Within r2SCAN+U, CuMn₂(PO₄)₂ [P-1, #2] is found to have an electrons per atom (filled shells, O 2p) of 5.1 and a band centre from the valence band top (filled shells, O 2p) of -4.34 eV.